Calculated properties

PBEsol ΔSCF on r2SCAN+rVV10 geometries run on CH3-functionalized a-SiO2 with 4.1 Si-CH3 sites per nm², O atom (in O4Ru; bonded to Ru; one of 2 alike) of reacted RuO4 (turned into CH3O4Ru (with CH3 from the slab, on Si)), coverage 0.69 per nm² (remark: its lab check passed, but had no case like this; one small patch, and a learned potential made the glass; other products may be lower; less sure, as electrons probably drifted into a level that the hole pulls down) finished: O 1s XPS peak position on a binding-energy scale zeroed at the adsorbate-free surface's vacuum level and calibrated with one measured line = 537.04 eV, O 1s CLS relative to the substrate component = -0.26 eV
DFT-HSE06 run on rutile SnO2 in P4_2/mnm, tetragonal, Cu_Sn center, with the pure elements as reservoirs (remark: not checked against measurements) finished: formation energy ΔE_f with the Fermi level at the center of the bandgap = 6.00 eV, lowest-formation-energy charge state at midgap = -1 e, defect formation energy at the valence band maximum (q = +1) = 6.45 eV, defect formation energy at the valence band maximum (q = 0) = 6.68 eV, defect formation energy at the valence band maximum (q = -1) = 7.43 eV, defect formation energy at the valence band maximum (q = -2) = 9.82 eV
rev-vdW-DF2 run on H adatom on Ir(111) precovered with 6.8 Cl atoms per nm², 1.03 nm² cell (remark: this method missed its lab check on clean surfaces) finished: formation energy E_f with respect to gaseous H2 = -0.46 eV, weakening of adsorption relative to the clean surface (positive if weaker) = 0.04 eV
ωB97X-D3(BJ) run on silylation channel of the gas-phase CrO2Cl2 + Si2H6 reaction leading to CrO2(SiH3)Cl + SiH3Cl (remark: a species has a lower, rearranged form) finished: ΔS of reaction at 1 bar and 298 K = 17.2 J/(mol K), change in zero-point energy on reaction = 1.2 kJ/mol
r2SCAN+rVV10 run on stepped (000-1) surface of 4H-SiC (bilayer step height), all other surface sites capped by H, reaction N2(g) → N2* (addition to dangling bonds; one N atom bonds to each site) at two neighbouring atoms of a step's edge (bare Si and bare Si), 2.62 nm² cell finished: R_N–Si (product, shorter of two bonds formed) = 1.94 Å, length of the longer of the two newly formed N–Si bonds in the product = 1.94 Å
HSE06 on r2SCAN geometries run on a-In–Ga–Zn–O with cation ratio In:Ga:Zn = 2:1:2, Ga atom (neighbours O at 1.85, 1.86, 1.89 and 1.89 Å; nearest metal In at 3.02 Å; 2.02 Å from the defect) at an O vacancy (charge +1; the missing O was bonded to 1 In and 2 Ga; nearest metals Ga at 1.6 Å, Ga at 2.0 Å, In at 2.5 Å, Zn at 3.4 Å and Zn at 3.5 Å) (remark: not checked against measurements; a learned potential made the glass; the structure isn't a minimum in HSE06; it may ionize in a larger cell; this method's Ga and In couplings were 30 to 70% too small in two measured radicals; the isotropic part lacks core polarization; this form is never the stable one in HSE06) finished: isotropic hyperfine coupling a_iso of gallium-69 = -9.8 MHz, smallest-magnitude principal value of the ⁶⁹Ga hyperfine tensor = -0.3 MHz, ⁶⁹Ga hyperfine principal value (intermediate in magnitude) = -14.4 MHz, principal ⁶⁹Ga hyperfine coupling constant of largest magnitude = -14.9 MHz
r2SCAN+rVV10 run on substitutional Fe on the Se site in freestanding 2H-MoSe2 monolayer (remark: such values missed their lab check) finished: E(0/+) - E_VBM = 0.49 eV, E_CBM - E(0/+) = 1.08 eV, position of the +1/0 defect transition level relative to E_vac = -5.09 eV, E(-/0) - E_VBM = 1.37 eV, E_CBM - E(-/0) = 0.20 eV, position of the 0/-1 defect transition level relative to E_vac = -4.21 eV
r2SCAN+rVV10//rev-vdW-DF2 run on NiCp2 adsorbed on Ni/Si-terminated NiSi(111) (remark: the same calculation in rev-vdW-DF2 missed its lab check) finished: ΔE_ads (negative for stable adsorption) = -1.77 eV, formation energy relative to Ni(s), CH4(g) and H2(g) = 12.29 eV
LC-ωPBE-D3(BJ)/SMD//B3LYP-D4 with no outer waters run on aqueous equilibrium [MoO3(OH)]⁻ + C3H4O4 ⇌ [MoO2(C3H2O4)(OH)(H2O)]⁻, ligand, in any protonation state: malonate (remark: not checked against measurements, and ωB97M-V/SMD's mean absolute error on binding constants is 8.1 log units) finished: log K at 25 °C = 1.1
PBE0-D3(BJ)//ωB97X-D3(BJ) run on reaction Si2H3(g) + e⁻ → SiH2⁺(g) + SiH(g) + 2e⁻, parent molecule: disilenyl radical (remark: not checked against measurements) finished: minimum energy thermochemically required for the reaction at 0 K = 11.61 eV
r2SCAN ΔSCF on r2SCAN+rVV10 geometries run on clean W(110), surface W atom (bonded to H and 10 W, and to P of the adsorbate; level with the adsorbate-free surface's top heavy atom; one of 2 alike) beside reacted PH3 (split into HP (on W) and 2 × H (on W)), coverage 0.88 per nm² (remark: its lab check passed, but had no case like this; other products may be lower) finished: W 4f7/2 XPS peak position on a Fermi-referenced binding-energy scale calibrated with one measured line = 31.23 eV, W 4f7/2 CLS relative to the substrate component = -0.16 eV, W 4f7/2 CLS in the initial-state approximation, relative to the substrate peak = -0.03 eV, final-state term of ΔE_B(W 4f7/2) relative to the substrate peak = -0.13 eV
scalar-relativistic r2SCAN run on an isolated pair of neutral Sr and Ta atoms, lowest electronic state found, spin-unrestricted finished: mean-square total spin ⟨S²⟩ at a distance of 1.4 Å = 3.76, mean-square total spin ⟨S²⟩ at a distance of 1.5 Å = 3.77, mean-square total spin ⟨S²⟩ at a distance of 1.6 Å = 3.78, mean-square total spin ⟨S²⟩ at a distance of 1.8 Å = 8.78, mean-square total spin ⟨S²⟩ at a distance of 2 Å = 8.82, mean-square total spin ⟨S²⟩ at a distance of 2.2 Å = 8.91
DFT-r2SCAN run on Mn at the Σ5 (210)[001] symmetric tilt grain boundary in fcc Rh, substituting for Rh 1.8 Å from the boundary plane, one solute atom per 0.81 nm² (remark: this method missed its lab check) finished: impurity segregation energy with respect to the substitutional position in bulk Rh (negative = attractive) = -0.08 eV
r2SCAN with semicore states run on a-InZnO (In:Zn = 5:1), O atom (bonded to 3 In and 1 Zn at 1.92 to 2.50 Å), defect-free, quenched sample 2 (remark: such values missed their lab check; a learned potential made the glass) finished: ¹⁷O quadrupolar coupling constant C_Q = -1.60 MHz
DD-RSH-CAM run on HfSiO4 in I41/amd, interstitial Ru (remark: a lower state may be missing; less sure for a partly filled d or f shell; a charge may not be stable; an unsure finite-size correction; the carriers may be the host's own; this method missed its lab check) finished: E(4+/5+) - E_VBM = 0.20 eV, E_CBM - E(4+/5+) = 8.66 eV
RPBE ΔSCF on r2SCAN+rVV10 geometries run on pristine NiAl(110), surface Ni atom (bonded to 6 Al and 4 Ni, and to Mo of the adsorbate; 0.2 Å below the adsorbate-free surface's top heavy atom) beside reacted MoOCl4 (split into Cl3MoO (on Al and Ni) and Cl (on Al and Ni)), coverage 1.08 per nm² (remark: its lab check passed, but had no case like this; other products may be lower) finished: Ni 2p3/2 XPS peak position on a Fermi-referenced binding-energy scale calibrated with one measured line = 853.31 eV, Ni 2p3/2 CLS relative to the substrate component = 0.44 eV